Calculated properties

crystal	space group	method	inverse range of the screening [Å⁻¹]
GaLaO6Te	P-31c, No. 163	a fit to the RPA's screening (on r2SCAN's bands)	1.41